Computed values

Task: estimate the HSE06 hybrid DFT result for F on O's site next to Hf on Al's site in alpha-Al2O3 (space group R-3c) (charge -1, spin 1/2, about C1 symmetry, nucleus: O with 4 Al at 1.87 to 2.01 Å, 3.32 Å from the atom with the most spin).
Answer: ¹⁷O A-tensor eigenvalue of smallest magnitude -39.1 MHz, ¹⁷O HFC principal value A_ii (second largest in magnitude) -39.3 MHz, ¹⁷O principal hyperfine coupling constant (largest in magnitude) -57.5 MHz and A_iso^core(¹⁷O) 4.24 MHz

Task: estimate the HSE06 hybrid DFT result for Nb on Hf's site next to Y on Hf's site in monoclinic HfO2 (space group P21/c) (charge +1, spin 1/2, about C1 symmetry, nucleus: O with 2 Hf at 2.14 to 2.16 Å and 1 Y at 2.37 Å, with the most spin).
Answer: ¹⁷O A-tensor eigenvalue of smallest magnitude 74.7 MHz, ¹⁷O HFC principal value A_ii (second largest in magnitude) 75.2 MHz, ¹⁷O principal hyperfine coupling constant (largest in magnitude) -282 MHz and A_iso^core(¹⁷O) 101 MHz

Task: estimate the HSE06 hybrid DFT result for F on O's site next to Y on Hf's site in HfZrO4 (space group Pc) (polar orthorhombic phase, Hf and Zr in alternate (001) planes, charge +1, spin 1/2, on the O site with 2 Hf and 1 Zr at a mean 2.11 Å, about C1 symmetry, nucleus: O with 2 Zr at 2.12 to 2.17 Å, 1 O at 2.35 Å and 1 Y at 2.35 Å, with the most spin) (remark: a lower, rearranged state exists).
Answer: ¹⁷O A-tensor eigenvalue of smallest magnitude 44.9 MHz, ¹⁷O HFC principal value A_ii (second largest in magnitude) 46.3 MHz, ¹⁷O principal hyperfine coupling constant (largest in magnitude) -248 MHz and A_iso^core(¹⁷O) 84.1 MHz

Q: What does HSE06 hybrid DFT give for a Nb–O defect pair (Nb_Zr–O_i) in baddeleyite (zirconium oxide) (charge -2, spin 1/2, about C1 symmetry, nucleus: O with 2 Zr at 2.03 to 2.13 Å and 1 Nb at 2.06 Å, 2.06 Å from the atom with the most spin)?
A: The ¹⁷O A-tensor eigenvalue of smallest magnitude is -5.29 MHz, the ¹⁷O HFC principal value A_ii (second largest in magnitude) is 7.07 MHz, the ¹⁷O principal hyperfine coupling constant (largest in magnitude) is 7.41 MHz and the A_iso^core(¹⁷O) is 1.69 MHz.

Q: What does HSE06 hybrid DFT give for a B–B defect pair (B_Si–B_Si) in tetragonal HfSiO4 (hafnium orthosilicate) (space group I4_1/amd, tetragonal) (charge -1, spin 1/2, about C1 symmetry, nucleus: O with 1 B at 1.50 Å and 2 Hf at 2.08 to 2.22 Å, 2.86 Å from the atom with the most spin) (remark: this charge is never the stable one)?
A: The ¹⁷O A-tensor eigenvalue of smallest magnitude is 0.56 MHz, the ¹⁷O HFC principal value A_ii (second largest in magnitude) is 0.80 MHz, the ¹⁷O principal hyperfine coupling constant (largest in magnitude) is -14.1 MHz and the A_iso^core(¹⁷O) is 3.95 MHz.

Q: What does HSE06 hybrid DFT give for a B–Li defect pair (B_Si–Li_i) in low quartz (silicon dioxide) (charge -1, spin 1/2, about C1 symmetry, nucleus: O with 2 Si at 1.59 to 1.66 Å, 1.66 Å from the atom with the most spin) (remark: this charge is never the stable one)?
A: The ¹⁷O A-tensor eigenvalue of smallest magnitude is -21.8 MHz, the ¹⁷O HFC principal value A_ii (second largest in magnitude) is -22.0 MHz, the ¹⁷O principal hyperfine coupling constant (largest in magnitude) is -31.5 MHz and the A_iso^core(¹⁷O) is 1.95 MHz.